Compound, Space group, Theory, Mean atomic volume [Å³ per atom]
CuLaPd, "P6̄2m, hexagonal", optPBE-vdW, 21.5
RhCuZn4, C2/m, PBEsol, 13.0